| Formula | Symmetry | System | Method | Remark | Result |
|---|---|---|---|---|---|
| wurtzite BeO | P63mc | B on Be's site next to F on O's site, charge -1, C1 symmetry, atom: the defect's B, with 2 O and 2 Be as neighbours | RPBE at r²SCAN's lattice | - | largest wavenumber from the one-atom partial Hessian (rest of the lattice frozen) 862 cm-1 |
| α-quartz SiO2 | - | defect pair of a Si vacancy and Ge at the Si position, charge-state-specific ground-state geometry | HSE06 | depends on the cell's size; the supercell may bias an open shell's anisotropy; not checked against measurements | minimum principal component of the elastic dipole tensor, charge state -1, Fermi level at the valence band maximum (positive for expansion) -31.6 eV; elastic dipole tensor, middle principal component, q = -1, EF at VBM, positive if the defect expands the lattice -11.9 eV; largest eigenvalue of the defect force-dipole tensor at charge -1, with the Fermi level at the valence band edge (positive when the defect expands the lattice) 7.3 eV |
| reaction Si3H8* → SiH3SiH2* + SiH3* on Ru/Si-terminated CsCl-type RuSi(110) precovered with 7.2 Cl per nm² | - | in-plane cell area 0.97 nm² | rev-vdW-DF2 | not checked against measurements; the surface itself rearranges; the layer rearranges into a higher form than its reference, and a lower one may exist; it may split as it lands; an adsorbate has partly split | ΔE of reaction with adsorbates at infinite separation 0.00 eV |
| reaction Ru(tmm)(CO)3(g) + HCHO(g) → Ru(s) + CH3CCH(g) + 1/2 C2H2(g) + 4 CO(g) + 3/2 H2(g) | - | tmm: trimethylenemethane | ωB97M-V with measured sublimation enthalpies | this method missed its lab check | change in enthalpy on reaction, ΔH, at 298 K 3.30 eV |
| excess oxygen atom in a-TiB2 | - | avg. across cells | r²SCAN on a learned potential's geometries | a learned potential made the glass; too high, as those sites weren't relaxed in DFT | median energy of the non-lowest sites above the most stable 3.25 eV |
| (V_N + 2H) defect near the interface of SiO2 on the polar surfaces of GaN | - | SiO2/GaN interface 1, gallium-polar (0001) orientation of the GaN, 1.3 Å into the GaN | HSE06 | one site in one model; the passivant doesn't stay bonded at the defect; the defect moves or rebonds away from this site; its depth differs with its charge; this method missed its lab check | isotropic HFCC (69Ga) of the atom with the largest spin population, charge state +4 4433.7 MHz |
| VN | P-6m2 | dissolved Zr, rich limits set by the pure elements or spontaneous vacancies, ignoring other compounds | RPBE on r²SCAN geometries | the same calculation in r2SCAN missed its lab check; this route is in doubt | activation energy for V-vacancy-mediated diffusion at equilibrium under V-rich conditions, referenced to the most stable site 5.81 eV; activation energy for V-vacancy-mediated diffusion at equilibrium under N-rich conditions, referenced to the most stable site 3.87 eV |
| c-[C(O)CHCHCHCHCH]* → CHCHCHCHCHCO* on Rh(100) | - | - | harmonic transition-state theory on rev-vdW-DF2 | this method missed its lab check on barriers | decadic logarithm of the forward rate coefficient in s⁻¹ at 200 °C 2.5; decadic logarithm of the forward rate coefficient in s⁻¹ at 300 °C 4.4; decadic logarithm of the forward rate coefficient in s⁻¹ at 400 °C 5.7; log10 kr (s⁻¹) for the reverse reaction at 300 °C 6.4 |
| aqueous conversion of Si(OH)2(CH3)(OSiH3) and H3PO4 into CH4 and Si(OH)2(OSiH3)(OP(O)(OH)2) | - | 1 molar in pure water, molecules treated as undissociated, explicit solvent omitted | r²SCAN-D4/SMD//B3LYP-D4 | checked against only a few measurements | reaction Gibbs energy ΔrG at 25 °C -93.6 kJ/mol |
| bare m-HfO2(-111) surface | - | C atom (bonded to 3 H and N; one of 4 alike) of intact adsorbed Hf(NEtMe)4, adsorbate coverage of 0.76 per nm² | PBEsol ΔSCF on r²SCAN+rVV10 geometries | not checked against measurements | C 1s binding-energy shift relative to gas-phase Hf(NEtMe)4 (C bonded to 3 H and N), averaged over 4 atoms of this kind -0.70 eV |
| Ge(100)-(2×1), with one Cl on each dimer atom, after replacing 6.3 Cl per nm² by F | - | removal of one surface atom as GeF4(g), 1.28 nm² cell | rev-vdW-DF2//r²SCAN+rVV10 | not checked against measurements; an upper bound | energy cost of removal at the easiest site found, with any ligands abstracted from the surface 2.97 eV |
| bare Cu(111) | - | C atom (bonded to H, O and 2 C; C-O 1.44 Å, C-C 1.51 Å; one of 3 alike) of intact adsorbed Ti(OiPr)4, coverage 0.67 per nm² | PBEsol ΔSCF on r²SCAN+rVV10 geometries | its lab check passed, but had no case like this | C 1s BE (vs. EF, one-point calibration to experiment) 286.36 eV |
| amorphous SiC:H with a hydrogen content of 42 at.% (simulation cell Si40C44H60) | - | reaction Si-H + HBr → Si-Br + H2 of one molecule with one Si-H bond, one representative 1.49 Å bond, attacked Si coordinated by 2 H and 2 C, leaving H by 1 Si | r²SCAN+rVV10 | barely checked against measurements; the glass is a bond-switching model; probably about 0.2 eV too low, to judge by coupled cluster on molecules | TS energy (relative to the isolated molecule and bare glass) 1.52 eV; barrier to reaction from the molecule's energetically most favourable state beside the bond 1.13 eV |
| (111) surface of iridium with 25% of its fcc hollows occupied by oxygen in a 2×2 superstructure | - | C atom (in C3CoNO4; bonded to O and Co) of reacted Co(CO)3(NO) (split into C2CoNO3 (on Ir) and CO (on Ir and O)), adsorbate coverage of 0.98 per nm² | RPBE ΔSCF on r²SCAN+rVV10 geometries | not checked against measurements; other products may be lower | C 1s CLS with the bare substrate's work function added, vs. gaseous Co(CO)3(NO) (C site bonded to O and Co) -2.15 eV |
| the gas-phase protolysis Rh(EtCp)(CO)2 + CH3CH2OH → Rh(CH3CH2O)(CO)2 + EtCpH | - | EtCpH: 1-ethylcyclopentadiene | ωB97M-V//ωB97X-D3(BJ) | this method missed its lab check on activation energies; the saddle lies below the separated products | enthalpy of activation at 298 K (singlet pathway, from separated reactants) 99.8 kJ/mol |
| a-InGaO (In:Ga = 1:5) | - | O atom (of a hydroxyl; neighbours Ga at 1.89 Å (which has 4 O), Ga at 1.90 Å (4 O); H at 1.018 Å; 1.02 Å from the defect) at interstitial H (charge +1; as a hydroxyl; nearest metals Ga at 2.3 Å, Ga at 2.5 Å, Ga at 2.6 Å, Ga at 3.0 Å and Ga at 3.2 Å) | LAK with a full core hole on r²SCAN geometries | such values missed their lab check; a learned potential made the glass | ΔE_onset (O K-edge XAS, relative to the same atom without the defect) 2.60 eV; centre-of-gravity shift of the O K-edge absorption spectrum with respect to the same atom in the defect-free cell 1.53 eV |
| Si (Fd-3m) with Mn on 0.781% of the Si sites (3.9×10²⁰ cm⁻³) | - | periodic array of neutral dopants, at the undoped r2SCAN lattice, no spin-orbit coupling | r2SCAN | not checked against measurements; one dopant per cell can't show mixed charge states | free carriers per dopant in the host bands 0.00 |
| H_i near the interface of In0.5Ga0.5As grown pseudomorphically on InP(001) | - | 7.0 Å into InP from interface 1, bonded to 1 P in charge state +1 and to 1 In in charge state -1 | HSE06 | one site in one model; one charge is only metastable; its depth differs with its charge; this method missed its lab check; includes rebonding | ε_vert(0→-1) − E_VBM(In0.5Ga0.5As) 1.39 eV; Franck-Condon shift in the final state of the 0 → -1 charge transition 0.87 eV; total mass-weighted displacement, 0/-1 8.3 amu^½ Å |
| C | Fd-3m | W on C's site, net spin 0 μB at charge -2 and 1 μB at charge -3 | HISS + one-dimensional multiphonon theory with HSE06 coupling | an unsure charge correction; the repulsion is overstated; depends on where the coupling is taken; such values missed their lab check badly, and real capture can be far faster | σn (direct multiphonon, 300 K, q = -2) 6.1e-22 cm² |
| Ru monomer on Ta(110) with a quarter of the first-layer atoms replaced by Mg | - | - | RPBE | the same calculation in r2SCAN+rVV10 missed its lab check on metal adatoms; the adatom is metastable, as it's lower once it enters or rearranges the surface; the added element's arrangement is assumed | adsorption energy relative to the free atom (negative = bound) -6.462 eV |
| gaseous Ge(hmds)(OH) | - | name: (bis(trimethylsilyl)amido)(hydroxo)germanium | ωB97M-V//ωB97X-D3(BJ) | - | weight of N-centered 2p orbitals in the vertical-ionization hole orbital 31 %; weight of Ge-centered 4p orbitals in the vertical-ionization hole orbital 19 %; weight of Ge-centered 4s orbitals in the vertical-ionization hole orbital 17 %; weight of C-centered 2p orbitals in the vertical-ionization hole orbital 12 %; weight of O-centered 2p orbitals in the vertical-ionization hole orbital 12 %; hole-orbital RMS radius (vertical ionisation) 2.2 Å |
| H in an interstitial position in amorphous In-Ga-Sn-Zn oxide (In:Ga:Sn:Zn = 2:1:1:2) | - | sample mean | r2SCAN | a learned potential made the glass; not checked against measurements; the RPA puts such levels lower in energy; some of its traps are shallow in r2SCAN, and may ionise in a larger cell | energy separation EC − ET for the +1/-1 transition between the lowest-energy sites of the two charge states -0.91 eV |
| porous organosilicate glass (SiCOH) with two methyl groups to three Si (modelled as Si27C18O45H54) | - | reaction Si-CH3 + CH3OH → Si-OCH3 + CH4 of one molecule with one Si-CH3 bond, at one 1.85 Å bond picked for a low product, with the attacked Si bonded to 3 O and 1 C, and the leaving C to 3 H and 1 Si at angles of 111°, 111° and 112° to the bond, in the product | r²SCAN+rVV10 | the glass is a bond-switching model | partial charge of the attacked silicon from Bader analysis 3.26 e; Bader charge on the O atom of the molecule -1.41 e |
| Si3Ge (P-4m2) with B on 1.04% of the Si sites (3.8×10²⁰ cm⁻³) | - | ordered alloy, periodic array of neutral dopants, site beside 4 Si, at the undoped r2SCAN lattice, site symmetry -42m | r2SCAN | the same calculation in HSE06 missed its lab check; another form is close in energy, and other methods may prefer it | change in m_opt with SOC relative to without SOC (undoped host, RBA, matched hole density) 8 % |